a-InGaZnO (In:Ga:Zn = 1:3:6), Ga atom (bonded to 4 O; 2.42 Å from the defect) at interstitial H (charge -1; as a hydroxyl; nearest metals Ga at 2.4 Å, Zn at 2.6 Å, In at 2.7 Å, In at 2.7 Å and Zn at 3.0 Å) by DFT (r2SCAN) (remark: such values missed their lab check; a learned potential made the glass; metals trap two of the electrons, and in HSE06 such forms are almost never as stable as charge +1) -> C_Q (e²qQ/h) of ⁷¹Ga 19.8 MHz, asymmetry η_Q of the quadrupole coupling tensor 0.40